Calculated properties

Calculations on CaYPt2P2 (space group P-3m1) with r²SCAN yield a C11 of 236 GPa, a C12 of 143 GPa, a C13 of 52.7 GPa, a C33 of 141 GPa, a C44 of 41.1 GPa and a C14 of 0.7 GPa.
Calculations on triclinic Al2MgCa2Si3O12 (space group P1, No. 1) with HSE06 yield a calculated direct band gap of 6.93 eV and a calculated band gap with SOC of 6.90 eV.
With r²SCAN, we obtain for tetragonal Ni9LaSi2 (space group I41/amd, No. 141) a (ρλ)_max (worst transport axis) of 27.4 ×10⁻¹⁶ Ω m².
With r²SCAN, we obtain for cubic CuNiCoSi (space group F-43m, No. 216) a largest spin magnetic moment in an atom-centered sphere of 1.28 μ_B.
With r2SCAN shifted to the HSE06 gap, we obtain for monoclinic TaHfO3N (space group P21, No. 4) a direct absorption onset at α = 1 μm⁻¹ of 4.26 eV, a calculated absorption edge offset above Eg of 0.06 eV, a direct absorption onset at α = 10 μm⁻¹ of 4.56 eV, a direct absorption coefficient at 589 nm of 0.00 per μm and an ideal solar conversion efficiency of a 0.5 micron thick PV cell without phonon-assisted absorption of 0.0 %.
Calculations on triclinic FeV3Sb2P6O24 (space group P1, No. 1) with r2SCAN+U yield a n(Sb 5p) per atom summed over filled states of 1.3, a barycentre of the filled part of the Sb 5p band referenced to the valence band edge Ev of -5.82 eV, a n(P 3p) per atom summed over filled states of 1.0, a barycentre of the filled part of the P 3p band referenced to the valence band edge Ev of -6.68 eV, a n(O 2p) per atom summed over filled states of 5.0 and a barycentre of the filled part of the O 2p band referenced to the valence band edge Ev of -4.60 eV.
With r²SCAN, we obtain for cubic PdHf2 (space group Fd-3m, No. 227) a CIE 1976 lightness of 75, a CIE 1976 a* coordinate of 0.00, a colour coordinate b* of 0.00 and a CIELAB chroma C* of 0.00.
Calculations on rhombohedral AgGeCl3 (space group R3c, No. 161) with r2SCAN+rVV10 yield a conduction-band effective mass of 1.00 m_e.
Calculations on trigonal VLiRbCl6 (space group P312, No. 149) with r2SCAN+U+rVV10 yield a saturation magnetic polarisation Js of 0.047 T.
With r2SCAN+U, we obtain for rhombohedral MgTi2P3O12 (space group R-3c, No. 167) a ΔHf of -2.87 eV per atom.
With r²SCAN, we obtain for hcp Au a ΔHf of 0.01 eV per atom.
Calculations on RbNaI2 (space group R-3m) with r2SCAN+rVV10 yield a minimum sodium–iodine bond distance d_min of 3.26 Å and a minimum rubidium–iodine bond distance d_min of 3.60 Å.